First-principles data

- am-InGaZnO₄, O atom (bonded to 2 In and 1 Ga at 1.83 to 2.06 Å), defect-free, quenched sample 5: LAK on r2SCAN geometries (remark: such values missed their lab check; a learned potential made the glass) ¹⁷O quadrupolar coupling constant C_Q 4.90 MHz